First-principles data

With DFT (r2SCAN), we obtain for the (0 0 1) face of ordered Mg0.2Cd0.8O (#87) (thickness t = 9.2 Å) an electron affinity of 4.17 eV.
Calculations on a Ru_Sn center in L12 Pd3Sn (1 in every 8 substituted) with DFT-PBEsol yield a substitution energy of 3.54 eV.